First-principles data

MACE-MPA-0 (machine-learned potential) predicts that monoclinic Cs2H4AsPO8 [Pm, monoclinic] (remark: doubtful: the cell and its end members may not have kept one structure) has a formation energy referenced to the P21/m phases of CsH2AsO4 and CsH2PO4 of 1.135 meV/atom.